First-principles data

DFT-HSE06 predicts that Lu2 Nb1 O8 Ta1 (space group I-4, no. 82) (remark: doubtful: it includes the strain energy of another functional's geometry) has a mixing enthalpy with respect to I41/a LuNbO4 and I41/a LuTaO4 of 0.169 meV per atom.